DFT results

Within r2SCAN+rVV10, a slab model of the orthorhombic Pca21 Hf<sub>0.5</sub>Zr<sub>0.5</sub>O<sub>2</sub> (111) surface (free-standing, 5 cation layers) (both faces modified, each with 4 × (2 F replacing one O) per 45 Å² cell, Hf and Zr occupying alternate planes, polar along c) (remark: not checked against measurements) is found to have an average bond length of 3-fold coordinated O at the positive polar surface of 2.08 Å, a ⟨q<sub>Bader</sub>⟩ of O_3c at the positive polar surface of -1.28 e, an average bond length of 4-fold coordinated O at the positive polar surface of 2.21 Å and a ⟨q<sub>Bader</sub>⟩ of O_4c at the positive polar surface of -1.33 e.
a slab model of the orthorhombic Pca21 HfO<sub>2</sub> (011) surface (free-standing, 8 cation layers) (c-axis polarization, 37 Å² cell, 3 H<sub>2</sub>O added to each surface, 1 H⁺ relocated from the positively poled to the negatively poled surface) was studied in r2SCAN+rVV10 (remark: not checked against measurements), where its mean M–(μ_3-O) bond distance on the face with negative bound charge equals 2.10 Å, its Bader charge averaged over O atoms bound to 3 cations on the face with negative polarization charge equals -1.31 e, its mean bond length ⟨d⟩ between OH and its 1 cation neighbour on the face with negative bound charge equals 2.07 Å, its mean Bader charge of OH ligands bound to 1 cation on the face at the negative end of the polarization equals -0.67 e, its ⟨d(M–OH)⟩ for μ_2-OH on the P− face equals 2.20 Å and its mean Bader charge on OH bonded to 2 cations at the negative polar face equals -0.71 e.
Within r2SCAN+rVV10, a slab model of the orthorhombic Pca21 ZrO<sub>2</sub> (111) surface (free-standing, 5 cation layers) (polar axis ∥ c, 4 O_ads (peroxide)/46 Å² on each face) (remark: not checked against measurements) is found to have a mean M–(μ_3-O) bond distance on the face with negative bound charge of 2.09 Å, a Bader charge averaged over O atoms bound to 3 cations on the face with negative polarization charge of -1.31 e, a mean M–(μ_4-O) bond distance on the face with negative bound charge of 2.22 Å, a Bader charge averaged over O atoms bound to 4 cations on the face with negative polarization charge of -1.33 e, a mean bond length of peroxide O bound to 2 cations (at the polarization's negative face) of 2.20 Å and a mean Bader charge of peroxide O bound to 2 cations (at the polarization's negative face) of -0.63 e.
a free-standing (0001) film of 8 cation layers cut from α (corundum, R-3c) Al2O3 (indexed on a 4.8 × 4.8 × 13.0 Å cell, in-plane lattice relaxed, with areas as cut, bare) was studied in r2SCAN+rVV10 (remark: not checked against measurements), where its average bond length d<sub>avg</sub> of surface O coordinated to 3 metal atoms equals 1.80 Å and its mean Bader charge of 3-coordinate oxygen at the surface equals -1.65 e.
Within r2SCAN+rVV10, a (001)-oriented freestanding β-Ga<sub>2</sub>O<sub>3</sub> (C2/m) film 6 cation layers thick (hkl for a 12.2 × 3.0 × 5.8 Å cell, 2×1 in-plane cell, +4 H<sub>2</sub>O per face per 37 Å²) (remark: not checked against measurements) is found to have an average bond length d<sub>avg</sub> of surface O coordinated to 3 metal atoms of 1.88 Å, a mean Bader charge of 3-coordinate oxygen at the surface of -1.30 e, an average bond length d<sub>avg</sub> of surface O coordinated to 4 metal atoms of 2.01 Å, a mean Bader charge of 4-coordinate oxygen at the surface of -1.31 e, a mean cation–OH bond distance for 1-fold coordinated OH at the surface of 1.83 Å and a net Bader charge averaged over surface OH units each bonded to 1 metal ion of -0.64 e.
an unsupported (100) thin film of I41/amd anatase TiO<sub>2</sub> with a thickness of 8 metal-atom layers (2×1 supercell, 2 NH<sub>3</sub> adsorbed on each surface per 72 Å² cell) was studied in r2SCAN+rVV10 (remark: not checked against measurements), where its average bond length d<sub>avg</sub> of surface O coordinated to 3 metal atoms equals 1.99 Å, its mean Bader charge of 3-coordinate oxygen at the surface equals -1.23 e, its mean cation–OH bond distance for 1-fold coordinated OH at the surface equals 1.88 Å and its net Bader charge averaged over surface OH units each bonded to 1 metal ion equals -0.60 e.
a free-standing (0001) film of 3 cation layers cut from wurtzite (P63mc) ZnO (2×2 cell, with 2 × (OH⁻ added on the positive face and H⁺ added on the negative face) per 36 Å² cell) was studied in r2SCAN+rVV10 (remark: not checked against measurements), where its mean M–(μ_3-O) bond distance on the face with negative bound charge equals 1.90 Å, its Bader charge averaged over O atoms bound to 3 cations on the face with negative polarization charge equals -1.25 e, its ⟨d(M–OH)⟩ for μ_3-OH on the P− face equals 2.05 Å and its mean Bader charge on OH bonded to 3 cations at the negative polar face equals -0.65 e.